DFT results

With optB88-vdW//rev-vdW-DF2, we obtain for the reaction Mo((CH3)3CN)2(C2H5)Cl* → Mo((CH3)3CN)2Cl* + C2H5* on Mo(110) (remark: this method puts whole depositions too far uphill; a bond is so stretched that an adsorbate may be little more than its pieces) a reaction energy (each species adsorbed separately) of -0.30 eV.